Computed values

r2SCAN run on Hf6NbC4N3 in Cm, neutral carbon vacancy (V_C) (site 3 of 4), relative to the pure elements, supercell of 42 atoms finished: defect formation energy = 1.67 eV
r2SCAN run on ScFe4Ga in F-43m, cobalt-on-iron substitution (Co_Fe), 1 out of 16 finished: lattice constant a = 6.903 Å, mean distance from the doped site to its 6 nearest neighbours = 2.427 Å, change in volume per atom = -0.763 %
optB88-vdW run on Ti5NbCo4(110) surface in P4/mmm, 4.2 Å thick film finished: net moment = 0.00 μB/atom
PBE0 run on kyanite (Al2SiO5) in P-1, Zn substituting for Al (site 2 of 4), 1 in 8 finished: calculated widest gap near the Fermi level = 6.041 eV, calculated gap between filled and empty levels = 1.724 eV, net spin moment of the cell = 1 μB, largest spin moment on one atom = 0.430 μB; vs measured: undoped Al2SiO5 (kyanite, P-1): band gap 9.4 eV (300 K, normal-incidence specular reflectance)
HSE06 run on NiCu4Al2(11-20) surface in R3m, 6.6 Å thick film finished: work function = 4.33 eV
PBEsol run on Y8As4PSe3 in R-3m, neutral interstitial oxygen (O_i), relative to the pure elements, supercell of 32 atoms finished: defect formation energy = -2.87 eV
HSE06 run on Y5IrZn4(110) surface in P4/mmm, 9.9 Å thick film finished: work function = 3.47 eV
PET-OMAD-S (machine-learned potential) run on Cu2ZrTeS2 in C2/m finished: transverse speed of sound in a polycrystal = 1.957 km/s, elastic Debye temperature = 241.4 K